Calculated properties

With r2SCAN+rVV10, we obtain for the etch step (*O)3SiF + ClF3(g) → (*O)2SiF2 + *OClF2 (ClF3 breaking the Si-O back bond) on F-terminated α-cristobalite SiO2(101) (4.9 F nm⁻²) (1.63 nm² supercell) (remark: charges from the smooth valence density) a total Bader charge of the gas-derived atoms at the transition state of -0.20 e.